crystal & case & theory & remark & result \\
\hline
amorphous Ga2O3 & Ga atom (bonded to 5 O; 3.87 Å from the defect) at interstitial H (charge -1; as a hydroxyl; nearest metals Ga at 2.4 Å, Ga at 2.5 Å, Ga at 2.7 Å, Ga at 2.9 Å and Ga at 3.2 Å) & r2SCAN meta-GGA & such values missed their lab check; a learned potential made the glass; metals trap two of the electrons; includes a lasting rearrangement of the glass & ⁷¹Ga quadrupolar coupling constant C_Q 16.0 MHz; electric field gradient asymmetry parameter 0.36 \\
amorphous In-Ga oxide (In:Ga = 1:5) & Ga atom (bonded to 5 O at 1.83 to 2.02 Å), defect-free, quenched sample 3 & r2SCAN with semicore states & such values missed their lab check; a learned potential made the glass & ⁷¹Ga quadrupolar coupling constant C_Q -15.8 MHz \\
amorphous In-Ga oxide (In:Ga = 1:2) & Ga atom (bonded to 4 O; 3.79 Å from the defect) at an O vacancy (charge 0; the missing O was bonded to 2 In and 2 Ga; nearest metals Ga at 1.5 Å, In at 1.8 Å, In at 2.2 Å, Ga at 2.5 Å and Ga at 3.7 Å) & r2SCAN meta-GGA & such values missed their lab check; a learned potential made the glass; the sign means little, as η is near 1 & ⁷¹Ga quadrupolar coupling constant C_Q 15.0 MHz; electric field gradient asymmetry parameter 0.99 \\
amorphous In-Ga-Zn-O (In:Ga:Zn = 1:3:2) & Ga atom (bonded to 4 O; 2.68 Å from the defect) at interstitial H (charge +1; as a hydroxyl; nearest metals Ga at 2.4 Å, In at 2.6 Å, Ga at 2.7 Å, Zn at 2.9 Å and Ga at 3.2 Å) & HSE06 on r2SCAN geometries & such values missed their lab check; a learned potential made the glass & ⁷¹Ga quadrupolar coupling constant C_Q 13.8 MHz \\
amorphous In-Ga-Zn-O (In:Ga:Zn = 1:3:6) & Ga atom (bonded to 5 O; 3.74 Å from the defect) at an O vacancy holding one H (charge +1; as H on metal; the missing O was bonded to 2 Ga and 1 Zn; nearest metals Ga at 1.8 Å, Ga at 1.8 Å, Zn at 2.6 Å, Zn at 3.2 Å and Ga at 3.4 Å) & HSE06 on r2SCAN geometries & such values missed their lab check; a learned potential made the glass & ⁷¹Ga quadrupolar coupling constant C_Q -17.9 MHz \\
amorphous In-Ga-Zn-O (In:Ga:Zn = 1:4:1) & Ga atom (bonded to 4 O at 1.82 to 1.87 Å), pristine structure from quench run 7 & LAK on r2SCAN geometries & such values missed their lab check; a learned potential made the glass & ⁷¹Ga quadrupolar coupling constant C_Q -4.3 MHz \\
amorphous indium gallium oxide with an atomic In:Ga ratio of 3:1 & Ga atom (bonded to 4 O; 2.90 Å from the defect) at interstitial H (charge -1; as H on metal; nearest metals Ga at 1.6 Å, Ga at 2.9 Å, In at 2.9 Å, In at 3.0 Å and Ga at 3.2 Å) & r2SCAN meta-GGA & such values missed their lab check; a learned potential made the glass; usually not the lowest form at this charge & ⁷¹Ga quadrupolar coupling constant C_Q 15.5 MHz; electric field gradient asymmetry parameter 0.69 \\
amorphous indium gallium oxide with an atomic In:Ga ratio of 1:1 & Ga atom (bonded to 4 O; 3.59 Å from the defect) at an O vacancy with one H 2.5 Å away (charge -1; as H on metal; the missing O was bonded to 3 In; the metals nearest to the vacant site are In at 1.6 Å, In at 1.9 Å, In at 2.2 Å, Ga at 3.2 Å and In at 3.5 Å) & r2SCAN meta-GGA & such values missed their lab check; a learned potential made the glass; metals trap two of the electrons, and in HSE06 such forms are almost never as stable as charge +1 & ⁷¹Ga quadrupolar coupling constant C_Q -14.1 MHz; electric field gradient asymmetry parameter 0.47 \\
amorphous In-Ga-Zn oxide (In:Ga:Zn = 2:1:3) & Ga atom (bonded to 5 O at 1.85 to 2.00 Å), defect-free, quenched sample 6 & LAK on r2SCAN geometries & such values missed their lab check; a learned potential made the glass & ⁷¹Ga quadrupolar coupling constant C_Q 14.8 MHz \\
amorphous In-Ga-Zn-O (In:Ga:Zn = 2:3:1) & Ga atom (bonded to 5 O at 1.89 to 2.19 Å), pristine structure from quench run 5 & LAK on r2SCAN geometries & such values missed their lab check; a learned potential made the glass & ⁷¹Ga quadrupolar coupling constant C_Q -7.6 MHz \\
amorphous gallium zinc oxide with an atomic Ga:Zn ratio of 2:1 & Ga atom (bonded to 4 O at 1.85 to 1.89 Å), pristine structure from quench run 6 & LAK on r2SCAN geometries & such values missed their lab check; a learned potential made the glass & ⁷¹Ga quadrupolar coupling constant C_Q 12.9 MHz \\
amorphous In-Ga-Zn-O (In:Ga:Zn = 3:2:1) & Ga atom (bonded to 4 O; 3.72 Å from the defect) at interstitial H (charge -1; as a hydroxyl; nearest metals Ga at 2.3 Å, Zn at 2.6 Å, In at 2.7 Å, Ga at 2.7 Å and Ga at 3.0 Å) & HSE06 on r2SCAN geometries & such values missed their lab check; a learned potential made the glass; it may ionize in a larger cell; metals trap two of the electrons, and in HSE06 such forms are almost never as stable as charge +1 & ⁷¹Ga quadrupolar coupling constant C_Q 24.5 MHz \\
amorphous In-Ga-Zn oxide (In:Ga:Zn = 1:1:4) & Ga atom (bonded to 4 O; 3.54 Å from the defect) at interstitial H (charge -1; as a hydroxyl; nearest metals Ga at 2.4 Å, Ga at 2.6 Å, Ga at 2.6 Å, Zn at 2.7 Å and Zn at 2.8 Å) & r2SCAN meta-GGA & such values missed their lab check; a learned potential made the glass; it may ionize in a larger cell; metals trap two of the electrons, and in HSE06 such forms are almost never as stable as charge +1; includes a lasting rearrangement of the glass; the sign means little, as η is near 1 & ⁷¹Ga quadrupolar coupling constant C_Q 10.0 MHz; electric field gradient asymmetry parameter 0.94 \\
amorphous In-Ga-Zn-O (In:Ga:Zn = 2:1:2) & Ga atom (bonded to 4 O; 3.60 Å from the defect) at an O vacancy with one H 2.3 Å away (charge -1; as H on metal; the missing O was bonded to 2 In and 1 Zn; the metals nearest to the vacant site are In at 1.6 Å, In at 1.8 Å, Zn at 2.3 Å, Zn at 2.8 Å and Zn at 3.3 Å) & HSE06 on r2SCAN geometries & such values missed their lab check; a learned potential made the glass; metals trap two of the electrons, and in HSE06 such forms are almost never as stable as charge +1 & ⁷¹Ga quadrupolar coupling constant C_Q 30.9 MHz \\
reduced-density amorphous InGaZnO4 (ρ = 5.24 g cm⁻³) & Ga atom (bonded to 4 O; 3.54 Å from the defect) at an O vacancy holding one H (charge -1; as H on metal; the missing O was bonded to 2 In and 1 Zn; nearest metals In at 1.5 Å, In at 1.8 Å, Zn at 2.1 Å, Ga at 3.3 Å and Zn at 3.5 Å) & r2SCAN meta-GGA & such values missed their lab check; a learned potential made the glass; it may ionize in a larger cell; metals trap two of the electrons, and in HSE06 such forms are almost never as stable as charge +1 & ⁷¹Ga quadrupolar coupling constant C_Q -21.3 MHz; electric field gradient asymmetry parameter 0.77 \\
amorphous In-Ga-Zn-O (In:Ga:Zn = 4:1:1) & Ga atom (bonded to 4 O; 2.29 Å from the defect) at an O vacancy (charge +2; the missing O was bonded to 2 In, 1 Ga and 1 Zn; nearest metals Zn at 2.2 Å, Ga at 2.3 Å, In at 2.5 Å, In at 2.5 Å and Ga at 3.2 Å) & LAK on r2SCAN geometries & such values missed their lab check; a learned potential made the glass; includes a lasting rearrangement of the glass & ⁷¹Ga quadrupolar coupling constant C_Q 16.9 MHz \\
amorphous In-Ga-Zn-O (In:Ga:Zn = 2:1:1) & Ga atom (bonded to 4 O at 1.81 to 1.86 Å), pristine structure from quench run 8 & LAK on r2SCAN geometries & such values missed their lab check; a learned potential made the glass & ⁷¹Ga quadrupolar coupling constant C_Q 19.9 MHz \\
amorphous Ga-Zn oxide (Ga:Zn = 1:1) & Ga atom (bonded to 4 O; 3.32 Å from the defect) at an O vacancy holding one H (charge +1; as H on metal; the missing O was bonded to 2 Ga and 1 Zn; nearest metals Ga at 1.8 Å, Ga at 2.7 Å, Zn at 3.0 Å, Zn at 3.5 Å and Ga at 3.6 Å) & HSE06 on r2SCAN geometries & such values missed their lab check; a learned potential made the glass & ⁷¹Ga quadrupolar coupling constant C_Q 27.8 MHz \\
amorphous Ga-Zn oxide (Ga:Zn = 5:1) & Ga atom (with a share of the trapped electrons; neighbours O at 1.83, 1.87 and 1.89 Å; nearest metal Ga at 2.32 Å; 4.73 Å from the defect) at an O vacancy holding one H (charge -1; as H on metal; the missing O was bonded to 3 Ga; nearest metals Ga at 1.8 Å, Ga at 1.8 Å, Ga at 2.5 Å, Ga at 3.4 Å and Ga at 3.7 Å) & LAK on r2SCAN geometries & such values missed their lab check; a learned potential made the glass; metals trap two of the electrons & ⁷¹Ga quadrupolar coupling constant C_Q -25.4 MHz; electric field gradient asymmetry parameter 0.10 \\
amorphous In-Ga-Zn oxide (In:Ga:Zn = 5:1:3) & Ga atom (bonded to 4 O; 2.78 Å from the defect) at interstitial H (charge -1; as a hydroxyl; nearest metals Zn at 2.3 Å, Zn at 2.4 Å, In at 2.5 Å, Zn at 2.7 Å and Ga at 2.8 Å) & LAK on r2SCAN geometries & such values missed their lab check; a learned potential made the glass; the structure isn't a minimum in HSE06; it may ionize in a larger cell; metals trap two of the electrons, and in HSE06 such forms are almost never as stable as charge +1; includes a lasting rearrangement of the glass & ⁷¹Ga quadrupolar coupling constant C_Q 8.1 MHz \\
amorphous gallium zinc oxide with an atomic Ga:Zn ratio of 1:2 & Ga atom (bonded to 4 O at 1.81 to 1.98 Å), pristine structure from quench run 7 & LAK on r2SCAN geometries & such values missed their lab check; a learned potential made the glass & ⁷¹Ga quadrupolar coupling constant C_Q 23.2 MHz \\
amorphous In-Ga-Zn-O (In:Ga:Zn = 5:1:6) & Ga atom (bonded to 4 O at 1.84 to 1.85 Å), pristine structure from quench run 7 & r2SCAN with semicore states & such values missed their lab check; a learned potential made the glass & ⁷¹Ga quadrupolar coupling constant C_Q 15.0 MHz \\
amorphous indium gallium oxide with an atomic In:Ga ratio of 2:1 & Ga atom (bonded to 4 O at 1.83 to 1.90 Å), pristine structure from quench run 6 & r2SCAN with semicore states & such values missed their lab check; a learned potential made the glass & ⁷¹Ga quadrupolar coupling constant C_Q 10.8 MHz \\